Computed values

| formula | method | valence offset (film less substrate) [eV] | conduction offset (film less substrate) [eV] |
|---|---|---|---|
| film of MgAl2O4 (110) on RbLaO2 (10-14) | r2SCAN+rVV10 with HSE06 band edges | -1.40 | 1.12 |
| film of ZnAl2Te4 (100) on AgGaS2 (101) | r2SCAN+rVV10 with HSE06 band edges | 0.157 | 0.0819 |